| formula | space group | method | relative total energy (C2/c phase taken as zero) [meV atom⁻¹] |
|---|---|---|---|
| fluorite-type SiO2 | Fm-3m | MACE-MPA-0+D3(BJ) (machine-learned potential) | 1041 |